DFT results

When Mg14SnBi (P-6m2) is calculated with DFT (r2SCAN), the bulk modulus K is 42 GPa.
We ran r²SCAN+U on Na4CuO3 (Cc) and found that its calculated Kane parameter E_p for the transition across the lowest direct bandgap is 0.09 eV, its calculated absorption onset relative to the band gap is 0.07 eV, its Δn at 589 nm is 0.565 and its index of refraction at 589 nm is 2.12.
We ran hybrid DFT (HSE06) on cesium bismuth oxide (Cs₂Bi₂O₅) (Imma, No. 74) and found that its density ρ is 7.51 g/cm^3 and its formation energy with respect to competing phases is 130 meV atom⁻¹.
We ran Boltzmann equation in r²SCAN, with Ge's mass set to 47.9 on Sr₃Ge₂O₇ (I4/mmm, No. 139) (temperature: 300, mass of: Ge, mass: 47.9) and found that its off-diagonal share of the phonon thermal conductivity at 300 K from r2SCAN Boltzmann transport with one atomic species assigned a different mass is 6.61 %, its Γ_4ph/Γ_total of heat-carrying phonons at 300 K (r2SCAN, BTE, mass of one element changed) is 6.3 %, its phonon MFP at 50% κ_L accumulation at 300 K from the r2SCAN BTE with the atomic mass of one element modified is 29.9 nm, its κ_L along a at 300 K (BTE, r2SCAN, one element's mass modified) is 9.61 W m-1 K-1, its b-direction κ_ph at 300 K from the Peierls–Boltzmann equation at the r²SCAN level, with one element assigned a different atomic mass is 9.61 W m-1 K-1 and its r²SCAN Boltzmann transport lattice thermal conductivity κ_lat along c at 300 K with an artificial mass for one element is 5.37 W m-1 K-1.